First-principles data

Compound; Space group; Case; Method; Remark; Substitution energy [eV]
monoclinic ordered LiBr0.5I0.5; Cm; chlorine replacing bromine (site 1 of 2), 1 in 12; DFT (r2SCAN); -; -0.40
tetragonal Ru2Ca2O7; I41/amd; fluorine replacing oxygen (next to 2 Ru), 1 in 28; DFT-PBEsol; -; -1.48
rhombohedral Ti8C4N3O; R-3m; chlorine replacing carbon (site 1 of 2), 1 in 8; hybrid DFT (HSE06); -; 3.73
tetragonal AuRb3Br2; I4/mmm; sodium replacing rubidium (next to 4 Au and 2 Br), 1 in 15; r2SCAN+D3(BJ); -; 0.55
rhombohedral NiRu3La2; R-3m; strontium replacing lanthanum, 1 in 8; hybrid DFT (HSE06); -; 1.38
monoclinic ordered Sr0.2Ca0.8O; C2/m; sulfur replacing oxygen (next to 4 Ca and 2 Sr), 1 in 15; SevenNet-0 (machine-learned potential); -; 2.97
rhombohedral Tl2LaNaI6; R3; cadmium replacing sodium, 1 in 4; DFT (r2SCAN); doubtful: a missing or small moment may come from starting with too little spin, or none; 2.87
hexagonal CoCrGe; P63/mmc; aluminum replacing germanium, 1 in 12; DFT-PBEsol; -; 0.16
B1 CaO; -; silicon replacing oxygen, 1 in 16; MACE-MPA-0 (machine-learned potential); -; 9.91
hexagonal PtCa2Ge3; P6/mmm; gallium replacing germanium, 1 in 12; r2SCAN+SOC; doubtful: it includes the strain energy of another functional's geometry; 0.09
Hf2ZrTaS8; P2/m; Bi substituting for Hf (site 1 of 2), 1 in 4; rev-vdW-DF2; doubtful: it includes the strain energy of another functional's geometry; 5.58
tetragonal MgC2; P42/mnm; cadmium replacing magnesium, 1 in 16; hybrid DFT (HSE06); -; 2.01
orthorhombic AgScBaS2Se; Cmcm; cadmium replacing silver, 1 in 6; DFT-PBEsol; doubtful; 0.40
Ag6GaAl; P4/mmm; Cd substituting for Ag (next to 8 Ag and 4 Ga), 1 in 24; DFT (r2SCAN); -; 0.03
tetragonal CuUBa2O6; I4/m; fluorine replacing oxygen (4-fold site), 1 in 18; DFT-PBEsol; -; -1.06
Ti4Co7Ge6; Im-3m; W substituting for Ge, 1 in 12; PET-OMAD-S (machine-learned potential); -; 1.88
monoclinic Ga5P3Se3; Pm; tellurium replacing selenium (2-fold site), 1 in 9; MACE-MPA-0 (machine-learned potential); -; 0.51
triclinic KCl3; P-1; tellurium replacing chlorine (4-fold site), 1 in 24; r2SCAN+D3(BJ)-ATM; doubtful: it includes the strain energy of another functional's geometry; 0.58
trigonal Ni2HfAs2; P-3m1; platinum replacing nickel, 1 in 12; DFT (r2SCAN); -; 0.25
Nb9Mo7; Pm-3m; V substituting for Nb (next to 7 Mo and 1 Nb), 1 in 18; hybrid DFT (HSE06); -; 0.26
CaMg3; P63/mmc; Sr substituting for Ca, 1 in 12; SOGGA; -; 0.20
trigonal Zn3Hg2CdS6; P3m1; boron replacing zinc (site 2 of 3), 1 in 9; DFT-PBEsol; doubtful; 2.91
L12 Pt3Ag; Pm-3m; Re substituting for Ag, 1 in 8; AM05; doubtful: it includes the strain energy of another functional's geometry; -0.75
GeBi4Te7; P-3m1; Nb substituting for Bi (site 2 of 2), 1 in 12; DFT (r2SCAN); doubtful: it includes the strain energy of another functional's geometry; 0.22